Calculated properties

transition-state theory on optB88-vdW//r2SCAN+rVV10 (no better than guessing on published processes) gives the initial uptake of bis(cyclopentadienyl)dihydridomolybdenum after the inhibitor aniline (100 Pa; a layer with a one-molecule gap in each cell wherever it stays) on bare Mo(110) vs. a-SiO₂ (4.1 OH/nm²) (partial pressure of the precursor: 10 Pa) (remark: r2SCAN+rVV10 missed its lab check on sticking probabilities; first steps on ideal surfaces, not a film's selectivity; one patch of a glass that a learned potential made; the slab has a lower form; this approach missed its lab check on selectivity; uptake on Mo(110) may be too high; uptake on SiO2 may be too high) a log10 of the uptake rate on Mo(110) over that on SiO2 (350 °C) of 3.4.